Computed values

zinc-blende InP (F-43m), Nb on In's site, net spin 0 μB at charge +2 and 1 μB at charge +1
functional: HSE06 hybrid DFT
remark: such values missed their lab check
PL FWHM (0 K, electron capture, initial charge +2): 0.15 eV

4H-SiC, vacant silicon site paired with sulfur incorporated on the carbon sublattice (VSi–SC), at the h site of Si and the k site of C, spin moment 1 μB in charge state +1 and 2 μB in charge state 0
functional: DD-r2SCAN
remark: the spin is unsure; may be a broken-symmetry spin state; such values missed their lab check
PL FWHM (0 K, electron capture, initial charge +1): 0.30 eV
spectral width of the emission at T = 0 K (h⁺ capture, initial q = 0): 0.41 eV